Computed values

In₂GaAlN₄ (Pm, #6)
functional: MACE-MPA-0 (machine-learned potential)
energy of mixing ΔE_mix (reference states: Ga₃AlN₄ and In₃AlN₄, both in space group Pm): -0.520 meV per atom